First-principles data

HSEsol predicts that BaNi$_2$Ga$_2$(1 0 0) in I4/mmm (6.2 Å thick film) has a density of electronic states g(E) within roughly 0.2 eV on either side of the Fermi level of 0.551 states/eV per atom.
RPA@r²SCAN gives ordered In$_{0.5}$Ga$_{0.5}$Cu in P4/mmm (remark: doubtful: the cell and its end members may not have kept one structure) an In$_3$Ga–Cu$_3$Ga mixing energy (Pm$\bar{3}$m endmembers as reference) of 123.1 meV per atom.
PBEsol predicts that a (010) slab of ScAu$_5$ (roughly 8 angstroms thick) has a computed band gap of 0.00 eV.
PET-OMat-S (machine-learned potential) gives Fe3Ru5Co2Ni4 in Amm2 (remark: doubtful: the cell and its end members may not have kept one structure) a Fe$_4$CoNi$_2$–Ru$_4$CoNi$_2$ mixing energy (Fmm2 endmembers as reference) of 32.32 meV per atom.
r²SCAN predicts that ordered Ba$_2$InTe$_{2.5}$Se$_{1.5}$ in P1 has a calculated density of 5.415 g cm⁻³, a mean nearest-neighbor separation of 2.921 Å, an a of 6.628 Å, a lattice parameter b of 8.194 Å, a cell parameter along the c axis of 9.804 Å and a mean Te NN distance of 2.786 Å.
PET-MAD-S 1.6 (machine-learned potential) predicts that Zr3Ti2NbN6 in P3m1 has a K$_0$ of 231 GPa.
rVV10 gives V substituting for Pt in 1T-PtS2 in P-3m1 (11.1% V) (remark: doubtful: the moment doesn't fit the electron count, so bands are partly filled on this k-mesh) a total spin moment per cell of 1.168 μ_B and a largest atomic spin magnetic moment of 1.327 μ_B.
HSE06 gives the (100) surface of CaAl2Te4 in I422 (12.0 Å film) a computed band gap of 2.49 eV.
rMS-RPBEl predicts that BaCa2ScTi2O9 in P-3m1 has a density of electronic states g(E) within roughly 0.4 eV on either side of the Fermi level of 0.425 states/eV per atom.
TM predicts that a Ti substitutional on Hf (4-fold site) in Hf$_3$NbCN$_2$ in I4mm (1/15 substitution) has a density of electronic states g(E) within roughly 0.4 eV on either side of the Fermi level of 0.427 states/eV per atom.
PBEsol gives a neutral Mo vacancy (site 2 of 2) in Mo$_2$Rh$_3$Co$_3$ in P$\bar{6}$m2 (24-atom host supercell, chemical potentials taken from the elemental phases) an E$_f$ of 3.03 eV.
HSE06 gives an Au substitutional on Cu in Ca$_4$Cu in Pm$\bar{3}$m (1/8 substitution) (remark: doubtful: it includes the strain energy of another functional's geometry) a substitutional energy of -1.49 eV.
r²SCAN predicts that a neutral In antisite on the Y site in Y$_2$Cu$_3$InGa$_4$ in P$\bar{4}$m2 (30 atoms per supercell) has an average outward displacement of the defect's nearest neighbors of 0.028 Å and a maximum host-atom displacement Δr$_{max}$ of 0.113 Å.
LDA predicts that ordered HfTe$_{0.75}$Se$_{0.25}$ in C2 (remark: doubtful: it includes the strain energy of another functional's geometry) has a HfSe–HfTe mixing energy (I41md endmembers as reference) of 37.49 meV per atom.
HSE06 predicts that LiSc$_2$NbN$_4$ in Fmm2 has an atomic volume of 10.8 Å3/atom.
rev-vdW-DF2 gives the (001) surface of La2AsSe in I41/amd (12.1 Å film) (remark: doubtful: it includes the strain energy of another functional's geometry) a surface formation energy of 0.74 J/m^2.